Computed values

At the r²SCAN+rVV10 with HSE06 band edges level, the K3AuO(110) (Pm-3m)/Al2O3(01-12) (R-3c) interface shows a valence offset (film less substrate) of 1.07 eV and a conduction offset (film less substrate) of -5.71 eV. At the r²SCAN+rVV10 with HSE06 band edges level, NiAl(111) (Pm-3m)/ScAl3C3(0001) (P6_3/mmc) (remark: this method failed a lab check: a barrier's change between two metals on one substrate) shows an electron barrier of 0.590 eV and a hole barrier of 0.139 eV. At the r²SCAN+rVV10 level, KLaTe2(0001) (R-3m) deposited on Te2O5(10-1) (P2_1), lattice match 3 shows a work of separation of 0.752 J/m², a shortest distance across of 2.56 Å and an interface dipole of -3.41 eV. At the r²SCAN+rVV10 level, YScO3(100) (Pnma) deposited on CuGaSe2(110) (I-42d) shows a work of separation of 1.13 J/m², a shortest distance across of 1.88 Å and an interface dipole of -1.26 eV. At the r²SCAN+rVV10 with HSE06 band edges level, Na(110) (Im-3m)/RbI(100) (Fm-3m), lattice match 3 (remark: this method failed a lab check: a barrier's change between two metals on one substrate) shows an electron barrier of 0.764 eV and a hole barrier of 3.84 eV. According to r²SCAN+rVV10 with HSE06 band edges, the WS2(0001) (P6_3/mmc)/AlInN2(110) (Pmc2_1) [wurtzite (10-10)] interface, lattice match 2 has a valence offset (film less substrate) of 0.212 eV and a conduction offset (film less substrate) of -0.799 eV. At the r²SCAN+rVV10 level, CdZnTe2(100) (P-4m2) [zincblende (110)] deposited on InAs(110) (F-43m) shows a work of separation of 1.07 J/m², a shortest distance across of 2.58 Å and an interface dipole of 0.0501 eV. According to r²SCAN+rVV10, P-3m1 ZrS2(0001) on Fm-3m Mg2Si(110) has a work of separation of 0.659 J/m², a shortest distance across of 2.31 Å and an interface dipole of 1.83 eV. According to r²SCAN+rVV10, F-43m CdS(110) on I-42d CuAlS2(110) has a work of separation of 0.613 J/m², a shortest distance across of 2.32 Å and an interface dipole of -0.477 eV. According to HSE06 + SOC, the Zn0.5625Mg0.4375S0.6875Se0.3125/Al0.3125Ga0.6875P0.6875Sb0.3125 heterojunction (substrate: Ge(110)) has a hole barrier from the first layer into the second of -1.83 eV, a calculated first layer's gap of 3.18 eV and a calculated second layer's gap of 1.50 eV. According to r²SCAN+rVV10, Pnma SrGd2O4(001) on Fd-3m Si(111) has a shortest distance across of 1.73 Å. According to r²SCAN with HSE06 band edges, a film of AlCd on a-Al2O3 (remark: a learned potential made the glass; doubtful) has a hole barrier of 4.69 eV. According to r²SCAN+rVV10 with HSE06 band edges, the CaPdF6(01-12) (R-3)/MoSe2(0001) (P6_3/mmc) interface has a valence offset (film less substrate) of -3.76 eV and a conduction offset (film less substrate) of -0.723 eV. According to r²SCAN with HSE06 band edges, TaN on InAlAs2(110) (remark: this method failed a lab check: a barrier's change between two contacts on one III–V crystal; this method failed a lab check: a barrier's change between two nitrides or other such compounds on Si or Ge) has an electron barrier of 0.810 eV and a hole barrier of 0.550 eV. According to r²SCAN+rVV10, C(0001) (P6_3/mmc) deposited on BeAl2O4(010) (Pnma) has a shortest distance across of 2.87 Å and an interface dipole of -0.573 eV. At the r²SCAN with HSE06 band edges level, a NiGe/Si(111) stack shows an electron barrier of 0.482 eV and a hole barrier of 0.637 eV. According to r²SCAN+rVV10 with HSE06 band edges, Pbcn W2C(010) on Ima2 Ca2Ga2O5(010) (remark: this method failed a lab check: a barrier's change between two metals on one substrate) has an electron barrier of 0.881 eV and a hole barrier of 3.12 eV. At the r²SCAN+rVV10 level, RbSmSe2(10-14) (R-3m) deposited on Si(110) (Fd-3m) shows a work of separation of 0.805 J/m², a shortest distance across of 2.39 Å and an interface dipole of -2.16 eV. According to r²SCAN+rVV10, VNi3(101) (I4/mmm) deposited on B6As(10-11) (R-3m) has a shortest distance across of 1.92 Å and an interface dipole of -0.742 eV. According to r²SCAN+rVV10, YSb(100) (Fm-3m) deposited on GeSe(100) (Pnma) has a shortest distance across of 2.83 Å and an interface dipole of -0.340 eV. According to DFT (r2SCAN), ZnBaS2 (Pnma, orthorhombic) has a volume of 25 Å³ per atom. At the r²SCAN+rVV10 with HSE06 band edges level, Fd-3m Ag2MoO4(110) on P42/mnm SnO2(100) shows a valence offset (film less substrate) of 1.75 eV and a conduction offset (film less substrate) of 2.39 eV. According to HSE06 + SOC, Si0.875Sn0.125/Si0.34375Ge0.65625 on Si0.25Ge0.75(001) has an electron barrier from the first layer into the second of 0.309 eV, a hole barrier from the first layer into the second of -0.192 eV, a calculated first layer's gap of 0.768 eV and a calculated second layer's gap of 0.886 eV. According to r²SCAN+rVV10 with HSE06 band edges, the InGaAs2(100) (P-4m2) [zincblende (110)]/ZnWO4(110) (P2/c) interface has a valence offset (film less substrate) of 3.51 eV and a conduction offset (film less substrate) of -0.280 eV.